RPBE//rev-vdW-DF2 predicts that *CH3OH → *CH3O + *H on Mo(110) predosed with chlorine to 8.9 atoms nm⁻² (1.12 nm² surface supercell) (remark: the layer rearranges into a higher form than its reference, and a lower one may exist) has a reverse activation barrier from the separately adsorbed products of 1.20 eV. r²SCAN-D4//ωB97X-D3(BJ) predicts that the reaction of Mo(N(CH3)2)4 with Si2H6 in the gas phase to give MoH(N(CH3)2)3 and CH3N(CH3)SiH2SiH3 (remark: not checked against measurements) has a transition-state enthalpy at 298 K (relative to the separated reactants, triplet path, step 1 of 2) of 37.0 kJ/mol.